Calculated properties

Calculations on Gd-doped antipolar orthorhombic Pbca Hf0.5Zr0.5O2 with 6.25% Gd on the cation sites and 1.56% charge-compensating O vacancies on the O sites (clamped to the polar phase's (111) plane at -1% biaxial strain, in its own lowest orientation, one quasi-random Hf15Zr15Gd2O63 cell) with DFT-LDA (remark: not checked against measurements) yield a ΔE vs. polar Pca21 film of -11.3 meV per formula unit.
With PBEsol at r2SCAN's lattice, we obtain for F_i in 4H-SiC (4H polytype, charge +1, Cs symmetry) a fluorine–carbon bond distance in the defect center of 1.484 Å.
Calculations on the aqueous cleavage of the Si-Ge bond of SiF3-GeH3 (a cluster model of SiGe) by F⁻ (3 further explicit waters, etchant at 1 mol/L, an alternative to the lowest path found, associative path) with LC-ωPBE-D3(BJ)/SMD//B3LYP-D4 (remark: this method missed its lab check; rough, as a constrained structure stands in for a saddle; ωB97M-V's barriers for Ge and SiGe are far above those from measured etch rates) yield a maximum Gibbs energy rise from the reactants or any minimum to a later transition state at 25 °C of 74.7 kJ mol⁻¹.
Calculations on Cl on O's site in amorphous In-Zn oxide (In:Zn = 5:1) (at an O site originally bonded to Zn at 1.93 Å, In at 2.10 Å, In at 2.14 Å, Fermi level at the conduction band minimum, against ½Cl2 and ½O2) with HISS (remark: a learned potential made the glass; not checked against measurements; one site in one model; includes a lasting rearrangement of the glass) yield a formation energy in charge state -1 of 3.08 eV.
Calculations on wurtzite ZnO with Mg on 8.33% of the cation sites (stress-free, one quasi-random Zn44Mg4O48 cell, single domain) with DFT-LDA (remark: not checked against measurements) yield a second-order elastic constant C11 of 219 GPa, a second-order elastic constant C12 of 136 GPa, a second-order elastic constant C13 of 121 GPa, a second-order elastic constant C33 of 231 GPa and a second-order elastic constant C44 of 39 GPa.
With harmonic transition-state theory on optB88-vdW//rev-vdW-DF2, we obtain for the surface reaction CHNH2_ads → NH2_ads + CH_ads on tetragonal WSi2(112), Si termination (remark: the same calculation in rev-vdW-DF2 missed its lab check on barriers; the surface itself rearranges) a base-10 logarithm of the forward reaction rate constant in s⁻¹ at 200 °C of 7.0, a base-10 logarithm of the forward reaction rate constant in s⁻¹ at 300 °C of 8.0, a base-10 logarithm of the forward reaction rate constant in s⁻¹ at 400 °C of 8.7 and a log10 of the reverse reaction rate per site in s⁻¹ at unit coverages and 300 °C of -6.1.
With HSE06 on r2SCAN geometries, we obtain for a Ga atom (bonded to 4 O at 1.80 to 1.87 Å) in amorphous InGaZnO_x (In/Ga/Zn molar ratio 2/2/1) (defect-free, quenched sample 4) (remark: such values missed their lab check; a learned potential made the glass) a C_Q(⁷¹Ga) of 14.2 MHz.
Calculations on substitutional B on Si sites at the WSi2(110)/TiN(111) interface (tetragonal WSi2, Ti-terminated TiN) (most stable site, one solute atom per 0.71 nm², matched at 4:9 surface cells, rotated by 0.2°, TiN strained by 1.2% and 0.4%) with r²SCAN (remark: an idealized interface, with no sites tried inside the TiN) yield a shortest B-W distance from the solute of 2.30 Å, a shortest B-Si distance from the solute of 2.33 Å, a shortest B-Ti distance from the solute of 2.34 Å, a net atomic charge of the B solute (Bader) of -0.82 e, a local magnetic moment of the B solute from Hirshfeld analysis of 0.00 Bohr magnetons and a Voronoi atomic volume of segregated B of 11.6 Å^3.
With RPBE on r2SCAN geometries, we obtain for Si replacing Ti at the peak of the γ-surface path for a 1/2[1-10] displacement on (110) in cubic TiN (Fm-3m, cubic) (remark: not checked against measurements; the reference site may not be converged) a ΔE_seg (site adjacent to the fault plane, nearest position, negative = segregation favored) of -0.274 eV.
With rev-vdW-DF2, we obtain for Sn/1H-NbS2 free-standing monolayer with one S2 double vacancy, both S atoms of a column removed (one Sn atom) (remark: the same calculation in r2SCAN+rVV10 missed its lab check) a relative energy of the permeation transition state (reference: isolated atom) of -1.99 eV, a saddle-point energy for Sn permeation through the sheet, relative to bulk Sn of 1.30 eV and an energy at the through-sheet saddle point with respect to an adatom on the defect-free sheet of 2.26 eV.
With r2SCAN-D4/SMD//B3LYP-D4 with 12 explicit outer waters, we obtain for the binding of H4SiO4 to [ReO3(OH)(H2O)] in water to give [ReO3(H3SiO4)(H2O)2] (ligand, in any protonation state: silicate) (remark: not checked against measurements, and ωB97M-V/SMD's mean absolute error on binding constants is 1.8 log units; a species may have a lower form) a log Keq at 25 °C of -1.8.
Calculations on the reaction C2H4* → 2 CH2* on Sc/Si-terminated ScSi(010) (axes c < a < b) with rev-vdW-DF2 (remark: not checked against measurements; the program warned about an electronic state) yield a reaction energy for separately adsorbed reactants and products of 0.83 eV.
Calculations on the gas-phase dissociation WCl5(NEtMe) → WCl4(NEtMe) + Cl with B2GP-PLYP-D3(BJ)//ωB97X-D3(BJ) (remark: not checked against measurements) yield a bond dissociation energy D_0 of 2.47 eV.
With r²SCAN, we obtain for layered hexagonal (held flat) AlN with Sb on 16.7% of the cation sites (stress-free, one quasi-random Al40Sb8N48 cell) (remark: not checked against measurements) a cell parameter a of 3.430 Å and a lattice constant c of 4.276 Å.
With r²SCAN, we obtain for an O atom (bonded to 2 In, 1 Ga and 1 Zn; to 1 In, 1 Ga and 1 Zn without the defect; 3.41 Å from the defect) at interstitial H (charge +1; as a hydroxyl; nearest metals Zn at 2.6 Å, In at 2.6 Å, In at 2.7 Å, Ga at 3.3 Å and Ga at 3.6 Å) in low-density amorphous InGaZnO4 (4.75 g/cm³) (remark: such values missed their lab check; a learned potential made the glass; includes a lasting rearrangement of the glass) a ¹⁷O NMR quadrupolar coupling parameter C_Q of 3.19 MHz and an EFG asymmetry parameter η of 0.67.
Calculations on dicarbonyl(cyclopentadienyl)(ethyl)ruthenium adsorbed on model SiOCH: methylated a-SiO2, 2.8 Si-CH3 nm⁻², 1.4 OH nm⁻² (1.45 nm² cell) with optB88-vdW//r2SCAN+rVV10 (remark: not checked against measurements; one patch of a glass that a learned potential made; the slab may have a lower form) yield a molecular adsorption energy (negative if bound) of -0.99 eV.
Calculations on gaseous CH3N(CH3)CH2CHCH2 (10 Pa in 100 Pa of N2) with unimolecular rate theory on ωB97M-V//PBE0-D3(BJ) (remark: this method missed its lab check on main-group rates; faster routes may be missing) yield a common logarithm of the upper bound to the total one-step unimolecular thermal decomposition rate in s⁻¹ at 100 °C of -17.7, a common logarithm of the upper bound to the total one-step unimolecular thermal decomposition rate in s⁻¹ at 200 °C of -9.8, a common logarithm of the upper bound to the total one-step unimolecular thermal decomposition rate in s⁻¹ at 300 °C of -4.7, a common logarithm of the upper bound to the total one-step unimolecular thermal decomposition rate in s⁻¹ at 400 °C of -1.1 and a temperature at which the upper bound on the total single-step unimolecular decomposition rate constant reaches 0.01 s⁻¹ of 370 °C.
Calculations on the reaction [C2H3O2]* + HfCl4 → Cl* + [C2H3O2]HfCl3* at a full inhibitor layer of acetic acid (bound by AcOH + OH* → C2H3O2* + H2O; 4.1 per nm²), less one molecule per cell, on amorphous MoO3 with 4.1 OH per nm² (a model of molybdenum's native oxide) (1.46 nm² cell, gas at 10 Pa) with transition-state theory on r2SCAN+rVV10 (remark: not checked against measurements; a structure isn't fully relaxed; one patch of a glass that a learned potential made; other bonds change too; the product can fall back, so it assumes a further step that takes 1 s; the reference layer relaxed to a lower form; with estimated vibrations) yield a log10 of the site-normalized net reaction rate in s⁻¹ at 150 °C, with competing channels neglected of 1.7, a log10 of the site-normalized net reaction rate in s⁻¹ at 250 °C, with competing channels neglected of -1.3 and a log10 of the site-normalized net reaction rate in s⁻¹ at 350 °C, with competing channels neglected of -3.3.
With B2GP-PLYP-D3(BJ)//ωB97X-D3(BJ), we obtain for the gas-phase dissociative ionization e⁻ + Ge(NMe2)2 → Ge(NMe2)⁺ + NMe2 + 2 e⁻ (remark: not checked against measurements) a thermochemical threshold Eth(0 K) of 9.32 eV.
With PBEsol ΔSCF on r2SCAN+rVV10 geometries, we obtain for an O atom (in AlClHO; bonded to H and Al; accepting an H bond from O) of the adsorbed product of the step O-AlCl2* + H2O → O-AlCl(OH)* + HCl (earlier: AlCl3 monomer binds at O-H and loses Cl as HCl) on hydroxylated (0001) surface of α-Al2O3 with a bridging OH density of 15.3 nm⁻² (coverage 0.73 per nm²) (remark: its lab check passed, but had no case like this; the product may have lower forms) a binding energy Eb of the oxygen 1s level with respect to the vacuum level of the surface without adsorbates (calibrated to one measured line) of 535.32 eV and a binding energy offset of the oxygen 1s photoemission peak from the substrate's own peak of 0.98 eV.
Calculations on the bcc tungsten (110) junction with a 7-atomic-plane Ti-terminated rock-salt TiN(111) liner (listed from the bottom up, matched at 10:9:10 surface cells, strained by up to 1.3%, close-packed rows parallel) with GGA-PBEsol (remark: the same calculation in r2SCAN missed its lab check; an idealized interface) yield an adhesion strength as work of adhesion, TiN to overlying W of 5.56 J m⁻².
With r2SCAN molecular dynamics, we obtain for one impact of a neutral 25 eV Ar atom on monolayer MoS2 (incident along the normal, on a line that passes 0.98 Å from S at the top and 1.12 Å from Mo 1.6 Å below the top, slab at 0 K, depths below the host's highest atom, negative above it) (remark: one trajectory, not a mean) a ΔE_pot at 703.7 fs of 8.87 eV.
Calculations on the reaction CH2NH* → CH2N* + H* on Ni(111) with r2SCAN+rVV10//rev-vdW-DF2 (remark: not checked against measurements) yield a reaction energy for separately adsorbed reactants and products of -0.47 eV.
Calculations on Sb_B defect in a freestanding h-BN monolayer with r2SCAN+rVV10 (remark: the conduction band edge is a weakly bound state; such values missed their lab check) yield an acceptor level (0/-1) below Ec of 0.26 eV.